DFT results

AlNbTi₄ (P2₁/m) was studied in r²SCAN (remark: the magnetic order is undecided), where its largest atom-resolved magnetic moment equals 0.51 μ_B, its μ_0M_s equals 0.00 T, its magnitude of the spin polarization at the Fermi level equals 0.00 % and its energy change from FM to the most stable non-FM ordering equals -2.3 meV per magnetic atom.

Within r²SCAN, IrSc₂O₅ (C2/c) is found to have a largest atom-resolved magnetic moment of 0.42 μ_B, a μ_0M_s of 0.00 T and an energy change from FM to the most stable non-FM ordering of -35 meV per magnetic atom.

Within r2SCAN+U, V₄Mn₃CaO₁₂ (C2/m) is found to have a largest atom-resolved magnetic moment of 3.78 μ_B, a μ_0M_s of 1.09 T, a magnitude of the spin polarization at the Fermi level of 100 % and an energy change from FM to the most stable non-FM ordering of 17 meV per magnetic atom.

NbFeNiO₄F₂ (Pm) was studied in r2SCAN+U, where its largest atom-resolved magnetic moment equals 3.93 μ_B, its μ_0M_s equals 0.00 T and its energy change from FM to the most stable non-FM ordering equals -36 meV per magnetic atom.